1. aluminum nitride [#186], wurtzite phase, under pure shear stress on the (11-22) plane in the [-1-123] direction: DFT-r2SCAN d(Al–N) of the most stretched bond at shear strain γ = 17.5% 1.946 Å, d(Al–N) of the most stretched bond at shear strain γ = 21% 1.953 Å, d(Al–N) of the most stretched bond at shear strain γ = 24.5% 1.956 Å, d(Al–N) of the most stretched bond at shear strain γ = 26.2% 1.957 Å, d(Al–N) of the most stretched bond at shear strain γ = 28% 1.956 Å
2. clean (111) facet of Cu, RuO4 adsorbed on a full inhibitor layer of pivalic acid (bound by tBuCOOH → C5H9O2* + ½ H2; 3.4 per nm²), less one molecule per cell,, 1.48 nm² surface unit cell: r2SCAN+rVV10 (remark: the inhibitors move aside, over an unknown barrier) minimum O(molecule)–Cu(surface) distance 1.96 Å, elevation of the precursor's Ru above the highest non-hydrogen atom of the undisturbed layer -2.4 Å, Bader net charge of the adsorbate -2.01 e
3. the gas-phase dissociation BMeEt⁺ → BMe⁺ + C2H5: ωB97M-V//ωB97X-D3(BJ) (remark: not checked against measurements) dissociation energy (T = 0 K) 5.95 eV
4. S + Ba system (two neutral atoms in free space), ΔE = E_pair − ΣE_atom, lowest electronic state identified: scalar-relativistic PBE0 (remark: not checked against measurements) pair interaction energy at an interatomic distance of 0.6 Å 918.5 eV, pair interaction energy at an interatomic distance of 0.7 Å 554.6 eV, pair interaction energy at an interatomic distance of 0.8 Å 357.7 eV, pair interaction energy at an interatomic distance of 0.9 Å 243.4 eV, pair interaction energy at an interatomic distance of 1 Å 166.8 eV, pair interaction energy at an interatomic distance of 1.1 Å 114.5 eV
5. dissociative (e,2e) reaction of gas-phase GeS leading to S⁺ and atomic Ge: PBE0-D3(BJ)//ωB97X-D3(BJ) (remark: not checked against measurements; an atom's spin-orbit lowering may be too small) reaction threshold energy from thermochemistry at 0 K 15.96 eV
6. Si(110) with H termination away from the reaction site, reaction PH2C(CH3)3(g) → PHC(CH3)3* + H* (dissociative adsorption) at two bonded surface atoms (bare Si and bare Si), surface cell area 1.25 nm²: HSE06-D3(BJ)//r2SCAN+rVV10 with a ωB97M-V cluster correction (remark: not checked against measurements) energy of adsorption before reaction, with negative values for bound states -1.59 eV, E(product) − E(separated reactants) -2.17 eV
7. Ga-Zn-O in the amorphous phase (Ga:Zn at. ratio 1:5), O atom (bonded to 1 Ga and 3 Zn at 1.89 to 2.08 Å), defect-free quenched configuration #2: r2SCAN with semicore states (remark: such values missed their lab check; a learned potential made the glass) C_Q(¹⁷O) -2.22 MHz
8. anatase polymorph of TiO2 with 2 O-site vacancies and substitution of 4 Ti by Al per 12 formula units, lowest in energy of the arrangements tried, relaxed to σij = 0, C2/c space group, ideal anatase frame with a ≤ b, one domain, fixed-strain response at 0 K: r2SCAN+rVV10 with PBEsol's Born charges and ε∞ (remark: this method missed its lab check) lowest principal static dielectric constant 13.9, median eigenvalue of the static permittivity tensor εs 15.4, largest principal zero-frequency dielectric constant 19.1